First-principles data

hexagonal Co7Ag intermetallic (P-6m2, hexagonal), +2.4% strain along the [11-20] axis, no transverse cell relaxation
functional: DFT (PBEsol)
average distance from each atom to its closest neighbor: 2.456 Å
minimum first-shell distance around Ag: 2.535 Å
maximum distance from Ag to its first-shell neighbors: 2.585 Å

trigonal SrPbTeO6 (P312, trigonal), same cell size and shape as SrSnTeO6
functional: DFT (r2SCAN)
average distance from each atom to its closest neighbor: 2.012 Å
average of the 6 shortest interatomic distances from the Pb site: 2.146 Å

hexagonal TaPt5 intermetallic (P-62m, hexagonal), same cell size and shape as TaAu5
functional: DFT (r2SCAN)
average distance from each atom to its closest neighbor: 2.866 Å
average of the 12 shortest interatomic distances from the Pt site: 2.907 Å

cubic zirconium niobium fluoride ZrNbF6 (Fm-3m, cubic)
functional: DFT (r2SCAN)
remark: doubtful
average distance from each atom to its closest neighbor: 2.069 Å
average of the 6 shortest interatomic distances from the Zr site: 2.066 Å

tetragonal lanthanum nickel ruthenium germanide LaNiRuGe2 (P4/nmm, tetragonal), same cell size and shape as LaNiRuSn2
functional: DFT (r2SCAN)
average distance from each atom to its closest neighbor: 2.702 Å
first-shell ⟨d⟩ at the Ge site: 2.568 Å

monoclinic Ge5Si4C3 (Pm, monoclinic), [001]–[010] shear strain: +5.4%
functional: DFT (r2SCAN)
average distance from each atom to its closest neighbor: 1.987 Å
minimum first-shell distance around C: 1.586 Å
maximum distance from C to its first-shell neighbors: 2.123 Å

monoclinic C5OsSe5 (C2/c, monoclinic), same cell size and shape as C5FeSe5
functional: r2SCAN+rVV10
average distance from each atom to its closest neighbor: 1.704 Å
average of the 5 shortest interatomic distances from the Os site: 1.926 Å

tetragonal manganese gallium selenide MnGa2Se4 (I-4, tetragonal), udud magnetic order
functional: DFT (PBEsol)
average distance from each atom to its closest neighbor: 2.433 Å

trigonal sodium lithium yttrium phosphide NaLi2YP2 (P-3m1, trigonal), same cell size and shape as NaLi2AcP2
functional: DFT (PBEsol)
average distance from each atom to its closest neighbor: 2.698 Å
average of the 6 shortest interatomic distances from the Y site: 2.975 Å

21R-SiC (R3m, rhombohedral), [1-100]–[11-20] shear strain: +2.25%
functional: DFT (r2SCAN)
average distance from each atom to its closest neighbor: 1.877 Å
minimum first-shell distance around Si: 1.876 Å
maximum distance from Si to its first-shell neighbors: 1.895 Å

CuAu-type NbIr, +2% strain along the [001] axis, no transverse cell relaxation
functional: DFT (r2SCAN)
average distance from each atom to its closest neighbor: 2.828 Å
minimum first-shell distance around Nb: 2.828 Å
maximum distance from Nb to its first-shell neighbors: 2.860 Å

rhombohedral calcium osmium bismuth oxide Ca2OsBiO6 (R-3, rhombohedral), (0001) biaxial strain, ε_∥ = -3%, ε_⊥ = 0
functional: hybrid DFT (HSE06)
average distance from each atom to its closest neighbor: 2.038 Å
minimum first-shell distance around O: 1.948 Å
maximum distance from O to its first-shell neighbors: 1.948 Å

NdNb2Al4 (I4/mmm)
functional: DFT (PBEsol)
remark: doubtful
average distance from each atom to its closest neighbor: 2.732 Å
cell parameter a: 6.957 Å
lattice parameter c: 5.330 Å
average of the 20 shortest interatomic distances from the Nd site: 3.403 Å

monoclinic ruthenium iron phosphide RuFeP4 (P2/m, monoclinic), (001) biaxial strain, ε_∥ = +2%, ε_⊥ = 0
functional: hybrid DFT (HSE06)
average distance from each atom to its closest neighbor: 2.269 Å
minimum first-shell distance around Fe: 2.271 Å
maximum distance from Fe to its first-shell neighbors: 2.284 Å

ZrSnPtSe6 (P3m1), +3% biaxial strain in the (0001) plane, other dimensions held
functional: HSE06+D3
average distance from each atom to its closest neighbor: 2.653 Å
minimum first-shell distance around Se: 2.537 Å
maximum distance from Se to its first-shell neighbors: 2.717 Å

CaMgMo2N6 (P1), +2% biaxial strain in the (010) plane, other dimensions held
functional: DFT (r2SCAN)
average distance from each atom to its closest neighbor: 1.830 Å
minimum first-shell distance around Ca: 2.415 Å
maximum distance from Ca to its first-shell neighbors: 2.629 Å